tetragonal Pt-Ag-Zn compound Pt2AgZn2 (space group #127)
functional: r2SCAN
formation energy: -0.42 eV/atom

monoclinic Ba-Ga-Al compound Ba3Ga4Al2 (space group #12)
functional: r2SCAN
formation energy: -0.47 eV/atom

YAg4Zn (space group C2/m)
functional: r2SCAN
formation energy: -0.14 eV/atom

monoclinic Li2Mn2(SO4)3 (space group #15)
functional: r²SCAN+U
formation energy: -1.94 eV/atom